Computed values

AuRhO2(10-10) surface (P63/mmc), 13.3 Å film by HSE => E_surf 1.14 J/m^2
ScNbPt2Sn2(100) surface (Pmn21), 4.4 Å film by HSEsol => VBM depth below vacuum 4.38 eV
FeCo5(10-10) surface (P-3m1), 6.8 Å film by HSE12s (remark: doubtful: the cells may differ in a second way, such as a distortion that only some of them made, so their differences needn't come from the stated change) => net magnetization 2.25 μB/atom
RbKOsO2F4 (Cm) by DFT-LDA (remark: doubtful: it includes the strain energy of another functional's geometry) => E_form -2.23 eV atom⁻¹
Au2SnSb2 (R-3m) by HSE => density of states within about 0.2 eV of the Fermi energy 0.408 states/eV per atom
Pt3TeSSe4 (P3), neutral antisite Te on the Se sublattice (site 2 of 2), 27-atom cell, from the pure elements by MACE-MPA-0 (machine-learned potential) (remark: doubtful: it includes the strain energy of another functional's geometry) => E_form 0.14 eV
wolframite-type GaNbO4 by HSE => calculated direct gap E_g,dir 4.897 eV
CoPdNi (P3m1) by HSE => density of states within about 0.4 eV of the Fermi energy 0.386 states/eV per atom, spin polarization P close to the Fermi level -36.79 %, largest atomic spin magnetic moment 2.332 μB
LiAlCu6 (P4/mmm) by WC (remark: doubtful: it includes the strain energy of another functional's geometry) => mixing energy relative to LiCu3 and AlCu3 in the Pm-3m structure -14.24 meV atom⁻¹
GeS2(010) surface (Fdd2), 15.0 Å film by HISS => VBM depth below vacuum 7.43 eV
BiRhBr6 (C2), free-standing 2D crystal, 1 layer by rVV10 => VBM depth below vacuum 6.49 eV
MoPt2-type WPt2 by HSEsol => density of states within about 0.4 eV of the Fermi energy 0.408 states/eV per atom
FeCo6Pd2 (C2/m) by r²SCAN => mean Pd–neighbor distance (12 nearest neighbors) 2.612 Å
Ca4Ga2N (I41/amd) by HSE (remark: doubtful: it includes the strain energy of another functional's geometry) => E_form -0.58 eV atom⁻¹
NaAlPb2O6 (R3), Pd at the Na position, 1 in 4 by r²SCAN => substitution energy 3.34 eV
Cs2K2CdAsP (R3m) by GGA-PBEsol => mean atomic volume 40.8 Å³ per atom